Computed values

NaZnP in P4/nmm, Fe on Zn's site
functional: r²SCAN with HSE06 band edges
number of singly occupied orbitals in the +1 charge state: 5
number of singly occupied orbitals in the 0 charge state: 4
number of singly occupied orbitals in the -1 charge state: 3

CePt(010) in Cmcm, Ce-terminated, with Pt beneath
functional: r²SCAN
γ_surf: 0.87 J/m²

YZnAsO in P4/nmm, neutral O vacancy, O-rich
functional: r²SCAN
E_f: 6.66 eV

Ti2.5Mn2.5Ge3 in P63/mcm, random alloy
functional: r²SCAN
average magnitude of the local Mn spin moment (atomic spheres): 3.45 μ_B
average magnitude of the local Ti spin moment (atomic spheres): 0.21 μ_B
average magnitude of the local Ge spin moment (atomic spheres): 0.07 μ_B

InAl2Sb3 in Cc, In-site Mg
functional: DD-RSH-CAM
(0/−) thermodynamic transition level above the valence band edge: 0.03 eV
(0/−) thermodynamic transition level below the conduction band edge: 1.64 eV

Al2(CN2)3 in R-3c, O on N's site
functional: r²SCAN with HSE06 band edges
remark: further charges may be stable
(+/0) thermodynamic transition level above the valence band edge: 2.85 eV
(+/0) thermodynamic transition level below the conduction band edge: 1.32 eV
(0/−) thermodynamic transition level above the valence band edge: 2.95 eV
(0/−) thermodynamic transition level below the conduction band edge: 1.22 eV

CuHgSCl(010) in Pmma, CuCl-terminated, with HgS beneath, from the bulk band edges
functional: HSE
electron affinity: 4.49 eV

Hg2GeSiAs4 in I-4
functional: r²SCAN+rVV10 with HSE06 band edges
p-type pinning energy E_pin(p) − E_VBM: -0.22 eV
n-type pinning energy below the conduction band minimum: -0.48 eV

wurtzite gallium nitride, P–vacancy pair moving on the N sublattice, 1+ charge state
functional: HSE
remark: this method missed its lab check
energy barrier for migration in three dimensions: 4.54 eV

Ba3Sc2O6(101) in I4/mmm, ScO-terminated, with O beneath, from the bulk band edges
functional: r²SCAN
electron affinity: 1.80 eV

o-hafnia in Pca21, Zr–Al complex (Zr_{Hf}–Al_{Hf})
functional: PBE0
remark: the host may rearrange around Al_Hf(+1)
pairing energy for (Al_{Hf}-Zr_{Hf})^{•} formed from Al_{Hf}^{•} + Zr_{Hf}^{×} (positive = bound): 0.01 eV

magnesium sulfate in Cmcm, Mg-site Al
functional: r²SCAN with HSE06 band edges
remark: further charges may be stable
(+/0) thermodynamic transition level above the valence band edge: 4.81 eV
(+/0) thermodynamic transition level below the conduction band edge: 2.98 eV